First-principles data

C14H18Br2At2N2 in P-1, +1.5% uniaxial strain along [100], other dimensions held by PBEsol (remark: doubtful) => m$_h$* (harmonic average over directions) 4.049 m₀
Ag2 Cl4 Mn1 in No. 82 by r2SCAN => m$_h$* (harmonic average over directions) 1.633 m₀, highest spin magnetic moment among all atomic sites 4.454 Bohr magnetons
As5 B6 Sb1 in No. 6 by GFN1-xTB (tight binding) => m$_h$* (harmonic average over directions) 0.202 m₀, G$_{VRH}$ 119.4 GPa, Young's modulus (Voigt–Reuss–Hill average) 283.6 GPa, ν$_{VRH}$ 0.188, Vickers hardness predicted by an empirical model 18.03 GPa
Cd2 Se5 Zn3 in No. 119, +1.2% biaxial strain parallel to (001) by PBEsol => m$_h$* (harmonic average over directions) 0.194 m₀, strain energy E$_s$ 1.323 meV/atom, mean in-plane stress σ$_∥$ (positive = tensile) 0.713 GPa
C19 Cr2 Fe3 O19 Sb2 in No. 2, -2% uniaxial deformation along [010] by LDA (remark: doubtful) => m$_h$* (harmonic average over directions) 3.972 m₀
Hg3 S4 Sn1 in No. 215, +1% biaxial strain parallel to (001) by r2SCAN+SOC (remark: doubtful) => m$_h$* (harmonic average over directions) 0.993 m₀
Ba2 La1 O6 Ta1 in No. 148, [1$\bar{1}$00] axis strained by +1.5%, remaining dimensions unchanged by HSE06 (remark: doubtful) => m$_h$* (harmonic average over directions) 1.787 m₀
Cs1 Ga1 Hg2 Te4 in No. 23 by PBEsol => m$_h$* (harmonic average over directions) 0.737 m₀, G$_{VRH}$ 7.25 GPa, Young's modulus (Voigt–Reuss–Hill average) 18.63 GPa, ν$_{VRH}$ 0.284, longitudinal sound velocity v$_l$ (polycrystalline) 1.968 km s⁻¹
Ba1 Mg1 S2 in No. 59 by TASK => m$_h$* (harmonic average over directions) 0.730 m₀
Cd1 Ge1 Na2 O4 in No. 82 by rMGGAC => m$_h$* (harmonic average over directions) 3.035 m₀
SnBr$_2$ (tin(II) bromide) in No. 62, +3% uniaxial deformation along [001] by MS1 => m$_h$* (harmonic average over directions) 1.558 m₀
vacancy-ordered double perovskite Rb$_2$SeBr$_6$ by mTASK => m$_h$* (harmonic average over directions) 2.311 m₀
O3 Pb1 Zn2 in No. 71, P = 2.5 GPa by r2SCAN (remark: doubtful) => m$_h$* (harmonic average over directions) 0.874 m₀
C$_4$H$_{10}$Br$_2$CuN$_{10}$ in No. 2 by HSEsol (remark: doubtful) => m$_h$* (harmonic average over directions) 4.760 m₀
Cs1 Ga1 Te2 in No. 40, +0.75% shear, axes [100] and [001] by r2SCAN => m$_h$* (harmonic average over directions) 0.922 m₀, strain energy E$_s$ -0.002 meV/atom, shear stress 0.001 GPa
C$_4$H$_8$N$_{10}$O$_8$ in No. 2, +1.6% biaxial strain parallel to (010) by rVV10 => m$_h$* (harmonic average over directions) 6.326 m₀, strain energy E$_s$ 0.421 meV/atom, mean in-plane stress σ$_∥$ (positive = tensile) 0.414 GPa
Hf1 O8 Zr3 in No. 12 by PBEsol => m$_h$* (harmonic average over directions) 1.946 m₀
C$_5$H$_5$NO$_3$S in No. 14, P = 3 GPa by rVV10 (remark: doubtful) => m$_h$* (harmonic average over directions) 6.575 m₀
F5 Fr1 K1 Mn1 in No. 47 by PBEsol (remark: doubtful) => m$_h$* (harmonic average over directions) 2.052 m₀
Mg3 S1 Se2 in No. 156 by PBEsol => m$_h$* (harmonic average over directions) 0.771 m₀, G$_{VRH}$ 15.40 GPa, Young's modulus (Voigt–Reuss–Hill average) 41.97 GPa, C11 73.83 GPa, C12 43.55 GPa
Ca1 Mg1 O10 Ti4 in No. 38 by r2SCAN => m$_h$* (harmonic average over directions) 2.406 m₀
C6H5BrN2 in P-1 by r2SCAN+D4 (remark: doubtful) => m$_h$* (harmonic average over directions) 4.242 m₀
Al2SSe2 in Cc, -1% uniaxial strain along [001] by GLLB-SC => m$_h$* (harmonic average over directions) 0.917 m₀
Cu4InGaAl2S8 in Amm2 by PBEsol => m$_h$* (harmonic average over directions) 0.397 m₀